{"formula": "Na2LiSbO4", "sg": "P-6m2", "case": "-0.5% biaxial strain in the (0001) plane", "xc": "PBEsol", "out-of-plane strain ε_⊥ for the (0001) orientation [%]": 0.422}
{"formula": "Zn3TlPAs2", "sg": "P-6m2", "case": "-0.5% biaxial strain in the (0001) plane", "xc": "r2SCAN", "out-of-plane strain ε_⊥ for the (0001) orientation [%]": 0.285}
{"formula": "ordered Mg₀.₅Zn₀.₅O", "sg": "R3̄m", "case": "(0001) biaxial strain, ε = +0.75%", "xc": "PBE", "out-of-plane strain ε_⊥ for the (0001) orientation [%]": -0.426}
{"formula": "ordered Sn₁.₅Ge₀.₅C", "sg": "P3m1", "case": "(0001) biaxial strain, ε = -1.2%", "xc": "PBEsol", "out-of-plane strain ε_⊥ for the (0001) orientation [%]": 0.717}